According to r2SCAN meta-GGA, AmZnSbO (space group P4/nmm) has a 6d orbital population per Am atom (occupied states) of 1.4, a band center ε_6d − E_F of occupied Am states of -4.45 eV, a 5f orbital population per Am atom (occupied states) of 6.4, a band center ε_5f − E_F of occupied Am states of -0.85 eV, a 3d orbital population per Zn atom (occupied states) of 10 and a band center ε_3d − E_F of occupied Zn states of -7.68 eV.
According to r2SCAN meta-GGA, La3Au8Al3 (space group C2/m) has a 3p orbital population per Al atom (occupied states) of 2.4 and a band center ε_3p − E_F of occupied Al states of -3.30 eV.
According to r2SCAN meta-GGA, YbMn2 (space group Ama2) has an average Bader volume of Yb of 17.8 Å³ and an average Bader volume of Mn of 21.3 Å³.
At the r²SCAN+rVV10 shifted to the HSE06 gap level, HgSbI (space group C2/m) shows an a-axis refractive index at 589 nm of 3.04, a real part of the refractive index for E ∥ b at 589 nm of 3.77 and an index of refraction at 589 nm for light polarized perpendicular to the ab-plane of 4.10.
According to r2SCAN meta-GGA, Mg2Zr2C (space group R-3m) has an imaginary part of the interband dielectric function at 3 eV of 7.7 and an imaginary part of the interband dielectric function at 5 eV of 6.3.
According to r²SCAN+rVV10, BaLaAlTe4 (space group P21/m) has a m_e* at 6° from [10−1] of 0.43 mₑ, a m_e*[010] of 0.55 mₑ and a m_e* at 8° from [101] of 0.59 mₑ.
According to r2SCAN meta-GGA, Sc3TiNb3N8 (space group R-3m) has a Fermi-level DOS projected onto Sc 3d orbitals (per eV per Sc atom) of 0.16, a Fermi-level DOS projected onto Ti 3d orbitals (per eV per Ti atom) of 0.32, a Fermi-level DOS projected onto Nb 4d orbitals (per eV per Nb atom) of 0.59 and a Fermi-level DOS projected onto N 2p orbitals (per eV per N atom) of 0.10.
At the r2SCAN meta-GGA level, Mg3ReN4 (space group Pmn21) shows a 5d orbital population per Re atom (occupied states) of 4.5, a band center ε_5d − E_VBM of occupied Re states of -6.51 eV, a 2p orbital population per N atom (occupied states) of 4.6 and a band center ε_2p − E_VBM of occupied N states of -5.15 eV.
At the r2SCAN meta-GGA level, Ba4SrPt (space group Cmcm) (remark: elastically unstable) shows an elastic constant C11 of 23.4 GPa, an elastic constant C12 of 10.9 GPa, an elastic constant C13 of 6.7 GPa, an elastic constant C22 of 23.2 GPa, an elastic constant C23 of 5.3 GPa and an elastic constant C33 of 25.5 GPa.
According to r²SCAN+rVV10, Ta2VSe2S4 (space group Cm) has an in-plane effective electron mass m*_e,∥ of 3.0 mₑ, an electron DOS mass m_de of 8.7 mₑ, a conduction band effective density of states N_c at room temperature of 6.5e+20 per cm³, a ΔE to next CB (same spin) of 0.01 eV, a m_h* of 5.1 mₑ and an in-plane m_h* of 3.5 mₑ.
At the r2SCAN meta-GGA level, FeRh2Pt (space group I-4m2) shows an ε_1 at 633 nm of -19 and an Im(ε) at 633 nm of 46.
According to r2SCAN meta-GGA, BiCuZrS4 (space group Imma) has a 3p orbital population per S atom (occupied states) of 4.7 and a band center ε_3p − E_VBM of occupied S states of -3.20 eV.
At the r2SCAN meta-GGA level, SrNiAlSi2 (space group I-4m2) shows an ε_1 at 633 nm of 7.8 and an Im(ε) at 633 nm of 16.
According to r2SCAN meta-GGA, Y4GaPS2 (space group P2/m) has an ε_1 at 633 nm of 2.5 and an Im(ε) at 633 nm of 8.6.
At the r2SCAN meta-GGA level, Ta6VFe5 (space group Cmmm) shows a net spin moment of 0.42 Bohr magnetons per atom.
According to r2SCAN meta-GGA, Pd7Sn (space group Fm-3m) has a mean Bader charge on palladium atoms of -0.13 e and a mean Bader charge on tin atoms of 0.89 e.
At the r²SCAN+U level, KMoO(PO4)Cl (space group P4/nmm) (remark: elastically unstable) shows an elastic constant C11 of 211 GPa, an elastic constant C12 of 23.7 GPa, an elastic constant C13 of 13.3 GPa, an elastic constant C33 of 53.4 GPa, an elastic constant C44 of -1.1 GPa and an elastic constant C66 of 24.2 GPa.
At the r2SCAN meta-GGA level, Y2Co2Cu (space group Immm) shows an enthalpy of formation of -0.11 eV per atom.
At the r2SCAN meta-GGA level, YRh2Ga2 (space group I4/mmm) shows an average Bader volume of Y of 15.8 Å³, an average Bader volume of Rh of 20.4 Å³ and an average Bader volume of Ga of 15.8 Å³.
According to r²SCAN+U, SrEuMnO4 (space group I4mm) has a lightness (L*) of 40, an a* value of 6, a b* of -3 and a C* of 6.
At the r2SCAN meta-GGA level, Ni2CuGa (space group Fm-3m) shows an imaginary part of the interband dielectric function at 0.5 eV of 36, an imaginary part of the interband dielectric function at 0.75 eV of 19, an imaginary part of the interband dielectric function at 1 eV of 22, an imaginary part of the interband dielectric function at 1.25 eV of 20, an imaginary part of the interband dielectric function at 1.5 eV of 15 and an imaginary part of the interband dielectric function at 2 eV of 13.
According to r2SCAN meta-GGA, Rb4P2Se6·4H2O (space group Pnnm) has an electric field gradient V_zz at P of 0.84 ×10²¹ V/m², a (V_xx − V_yy)/V_zz at the P site of 0.13, an electric field gradient V_zz at O of -13.7 ×10²¹ V/m², a (V_xx − V_yy)/V_zz at the O site of 0.87, an absolute value of eQV_zz/h at the oxygen nucleus of 8.50 MHz and a highest ν_NQR(O) of 2.30 MHz.
According to r²SCAN+rVV10, La3AuO (space group Pnma) has an enthalpy of formation of -1.60 eV per atom.
At the r²SCAN+rVV10 level, Y4SbSe2 (space group Cmcm) shows a 4p orbital population per Se atom (occupied states) of 4.5 and a band center ε_4p − E_F of occupied Se states of -5.11 eV.